- Cu1 O2 Sn1, freestanding sheet, uniaxial Δa/a0 = -1.6%, with a the shortest lattice vector: DFT-PBEsol E_strained − E_unstrained 2.028 meV atom⁻¹, in-plane uniaxial stress (+ tensile, − compressive) -1.049 N/m